First-principles data

Q: What does HSE06 ΔSCF on r2SCAN+rVV10 geometries give for a Cl atom (bonded to 3 Y of the surface) of reacted MoO2Cl2 (split into ClMoO2 (on O and Y) and Cl (on Y)) on bixbyite-phase Y$_{2}$O$_{3}$ (111) surface after fluorination (3.1 × 10¹⁴ bridging F atoms/cm²) (coverage = 0.52/nm2) (remark: not checked against measurements; other products may be lower)?
A: The core-level Cl 2p3/2 binding-energy shift (relative to Cl bonded to Mo in gaseous MoO2Cl2) is -3.54 eV.

Q: What does optB86b-vdW on r2SCAN geometries give for the point defect Ca$_{\mathrm{Ti}}$ in N1 Ti2 [P4$_{2}$/mnm] (chemical potentials bounded by the elemental phases or spontaneous vacancy formation, competing compounds not considered) (remark: not checked against measurements)?
A: The solution energy (Ti-rich, Ca from bulk Ca) is 2.85 eV and the solution energy (N-rich, Ca from bulk Ca) is 0.67 eV.

Q: What does rev-vdW-DF2//r2SCAN+rVV10 give for GaMe3 adsorbed on hydroxylated monoclinic ZrO2(001), with 7.5 bridging OH per nm² (molecular adsorption, coverage 0.93 nm⁻²) (remark: not checked against measurements)?
A: The adsorption energy (negative if bound) is -0.84 eV.

Task: estimate the LAK on r2SCAN geometries result for an O atom (bonded to 2 In and 1 Ga; 3.92 Å from the defect) at an O vacancy holding one H (charge -1; as H on metal; the missing O was bonded to 1 In, 1 Ga and 2 Zn; nearest metals Ga at 1.8 Å, Zn at 1.8 Å, In at 2.4 Å, Zn at 2.4 Å and Ga at 2.6 Å) in amorphous 3:2:1 indium-gallium-zinc oxide (remark: such values missed their lab check; a learned potential made the glass; it may ionize in a larger cell; metals trap two of the electrons, and in HSE06 such forms are almost never as stable as charge +1).
Answer: quadrupole coupling C_Q of ¹⁷O 3.44 MHz

Task: estimate the PBEsol on HSE06 geometries result for the point defect Ca$_{\mathrm{Si}}$ in 4H-SiC (4H polytype, charge +1, spin 3/2, on the quasi-cubic site of Si, about Cs symmetry, nucleus: Ca with 5 C at 2.24 to 2.98 Å, part of the defect, 2.25 Å from the atom with the most spin) (remark: a state with opposed spins is lower; the ground state is unsure).
Answer: quadrupole coupling eQVzz/h of ⁴³Ca -0.49 MHz and net spin on the atom (in its Voronoi cell) 0.213 electrons

Q: What does HISS give for O interstitial (O_i) near the interface, o-Hf$_{0.5}$Zr$_{0.5}$O$_{2}$(100) on a-SiO$_{2}$ (5.6 Å into the orthorhombic Hf0.5Zr0.5O2 from interface 2, bonded to 2 Hf + 1 O at charge 0, bonded to 2 Hf + 1 Zr at charge -2) (remark: one site in one model; shallow levels aren't counted)?
A: The stable charge with the Fermi level at the VBM of orthorhombic Hf0.5Zr0.5O2 is 0.00 e and the stable charge with the Fermi level at the CBM of orthorhombic Hf0.5Zr0.5O2 is -2 e.

Q: What does LAK on r2SCAN geometries give for a Ga atom (bonded to 4 O; 3.49 Å from the defect) at interstitial H (charge -1; as a hydroxyl; nearest metals Ga at 2.5 Å, Ga at 2.6 Å, In at 2.6 Å, Ga at 2.8 Å and In at 2.8 Å) in non-crystalline In-Ga oxide of metal composition In:Ga = 1:2 (remark: such values missed their lab check; a learned potential made the glass; metals trap two of the electrons, and in HSE06 such forms are almost never as stable as charge +1; includes a lasting rearrangement of the glass)?
A: The quadrupole coupling C_Q of ⁷¹Ga is 24.4 MHz.

Q: What does r²SCAN give for a Ti atom (bonded to 3 N at 2.00 to 2.18 Å, 3 O at 2.17 to 2.66 Å and 1 F at 2.41 Å; bonded to the added F; in the electrode's outer plane that the polarization points towards) at interstitial F (1.6 Å into the electrode from the electrode's outer plane that the polarization points towards) in a stack of orthorhombic-phase Hf$_{0.5}$Zr$_{0.5}$O$_{2}$ with TiN(111) top and bottom electrodes and 5.6 O atoms added per nm² (remark: one small model of the interface; the oxide has a head-to-head domain wall; includes a wider rearrangement of the stack; atoms move off their sites; the defect has rebonded away from its first site)?
A: The Bader charge of Ti (ground state) is 1.73 e.